{"compound": "vacuum-separated HfO2 (110) slab containing 2 cation planes and constructed from the tetragonal structure (space group P42/nmc)", "system": "indexing cell 3.6 Å × 3.6 Å × 5.2 Å, H2O uptake of 2 per 26 Å² per side", "method": "r²SCAN+rVV10", "remark": "not checked against measurements", "mean cation Bader charge in cation layer 1 (counted from the surface, mean of both faces) [e]": 2.69}